{"formula": "magnesium nickel fluoride (MgNi2F9)", "sg": "P1, No. 1", "xc": "r2SCAN+U", "calculated energy gap [eV]": 0.64}
{"formula": "HgAgTeI", "sg": "Pmma, No. 51", "xc": "HSE06+D3", "calculated energy gap [eV]": 2.15}
{"formula": "Mn2OF2", "sg": "C2/c, No. 15", "xc": "r2SCAN+U", "calculated energy gap [eV]": 2.11}
{"formula": "lithium hexafluorophosphate", "sg": "P312, No. 149", "case": "start: r²SCAN", "xc": "GW (G₀W₀@r2SCAN)", "calculated energy gap [eV]": 13.97}
{"formula": "CdBiO2Cl", "sg": "P21/m, No. 11", "xc": "HSE06+D3", "calculated energy gap [eV]": 4.19}
{"formula": "rubidium zinc aluminum arsenide (RbZn2AlAs3)", "sg": "P42/mmc, No. 131", "xc": "r2SCAN+rVV10", "calculated energy gap [eV]": 0.00}
{"formula": "tetragonal Ruddlesden-Popper Sr3Hf2O7", "sg": "I4/mmm", "xc": "PBE0", "calculated energy gap [eV]": 6.02}
{"formula": "RbZnAs", "sg": "P63/mmc", "xc": "HSEsol", "calculated energy gap [eV]": 1.00}
{"formula": "GaPb2Br6Cl", "sg": "P1, No. 1", "xc": "DD-RSH-CAM with spin-orbit coupling", "calculated energy gap [eV]": 3.98}
{"formula": "rubidium copper carbide (RbCuC2)", "sg": "P42/mmc, No. 131", "xc": "HSE06", "calculated energy gap [eV]": 3.09}
{"formula": "LiBe2BO3F2", "sg": "P21, No. 4", "xc": "HSE06", "calculated energy gap [eV]": 8.48}
{"formula": "cesium lithium lutetium fluoride (Cs2LiLuF6)", "sg": "Fm-3m, No. 225", "xc": "HSE06", "calculated energy gap [eV]": 9.41}